DFT results

CuAu-type InGaAs2, indium-site vacancy, spin magnetic moments of 1 and 2 μB in charge states 0 and -1, respectively; HSE06 hybrid DFT; trap level Et − Ev (0/−1) 0.02 eV; trap depth Ec − Et (0/−1) 0.61 eV
zinc oxide, bismuth dopant on a zinc site, global-minimum configuration found for each charge state; HSE06 hybrid DFT (remark: not checked against measurements); trap level Et − Ev (+3/+2) 0.09 eV; pressure coefficient of the (+3/+2) charge transition level with respect to the valence band edge -37 meV/GPa; d(EC − ET)/dp, +3/+2 level 53 meV/GPa
disilicon dinitride oxide [Cmc2_1], sulfur dopant on an oxygen site; HSE06 hybrid DFT (remark: the host's gap may be too narrow); trap level Et − Ev (+1/0) 0.26 eV; trap depth Ec − Et (+1/0) 6.34 eV; trap level Et − Ev (0/−2) 5.94 eV; trap depth Ec − Et (0/−2) 0.66 eV
β-gallium oxide [C2/m], zirconium dopant on a gallium site, Wyckoff position 4i, 6-fold coordinated by O, average bond length 2.00 Å; r2SCAN with HSE06 band edges + a hydrogenic model with r2SCAN's band mass (remark: less sure for a partly filled d or f shell; the host's gap may be too narrow; this method missed its lab check); trap level Et − Ev (+1/0) 4.17 eV; trap depth Ec − Et (+1/0) 0.03 eV
germanium, substitutional silver, spin magnetic moments of 0 and 1 μB in charge states +1 and 0, respectively; r2SCAN meta-GGA (remark: the spin is unsure; depends on the cell's size; this method missed its lab check); trap level Et − Ev (+1/0) 0.04 eV; trap depth Ec − Et (+1/0) 0.40 eV [expt.: Ge (Fd-3m): defect level above the valence band 0.035 eV (for Ag, donor, +/0, substitutional, DLTS), defect level above the valence band 0.035 eV (for Ag, donor, substitutional, DLTS)]
zircon-type hafnium silicate, titanium dopant on a silicon site; r2SCAN with HSE06 band edges (remark: less sure for a partly filled d or f shell; the host's gap may be too narrow; this method missed its lab check); trap level Et − Ev (0/−1) 5.73 eV; trap depth Ec − Et (0/−1) 1.52 eV
3C-SiC [F-43m], Ir on C's site; DD-RSH-CAM + a hydrogenic model with r2SCAN's band mass (remark: spin-orbit coupling matters here, and is left out; less sure for a partly filled d or f shell); trap level Et − Ev (+1/0) 2.40 eV; trap depth Ec − Et (+1/0) 0.04 eV
zinc-blende InP [F-43m], Bi on In's site; r2SCAN+rVV10 with HSE06 band edges (remark: spin-orbit coupling matters here, and is left out; a charge may not be stable); trap level Et − Ev (+2/+1) 0.19 eV; trap depth Ec − Et (+2/+1) 1.22 eV
S on Sn's site in free-standing monolayer 1T-SnS2; r2SCAN+rVV10 + SOC (remark: such values missed their lab check); trap level Et − Ev (+2/0) 0.04 eV; trap depth Ec − Et (+2/0) 1.92 eV; charge-state transition energy E(+2/0) on the absolute vacuum scale -7.08 eV
gallium nitride, tungsten interstitial defect; G0W0 from r2SCAN + r2SCAN relaxation energies (remark: a lower state may be missing; spin-orbit coupling matters here, and is left out; less sure for a partly filled d or f shell; a charge may not be stable; an unsure finite-size correction; the host's gap may be too narrow; not converged with the cell's size; not checked against measurements); trap level Et − Ev (+5/+4) 0.35 eV
ferroelectric orthorhombic hafnium oxide, tungsten dopant on a hafnium site; r2SCAN with HSE06 band edges (remark: spin-orbit coupling matters here, and is left out; less sure for a partly filled d or f shell; a charge may not be stable; the host's gap may be too narrow); trap level Et − Ev (−1/−2) 5.00 eV; trap depth Ec − Et (−1/−2) 1.08 eV; trap level Et − Ev (−2/−3) 5.03 eV; trap depth Ec − Et (−2/−3) 1.05 eV
substitutional defect Bi_Mo in an unsupported 2H-MoS2 sheet one monolayer thick; r2SCAN+rVV10 (remark: such values missed their lab check); trap level Et − Ev (+1/0) 0.05 eV; trap depth Ec − Et (+1/0) 1.71 eV; charge-state transition energy E(+1/0) on the absolute vacuum scale -6.11 eV; trap level Et − Ev (0/−1) 0.92 eV; trap depth Ec − Et (0/−1) 0.85 eV; charge-state transition energy E(0/-1) on the absolute vacuum scale -5.24 eV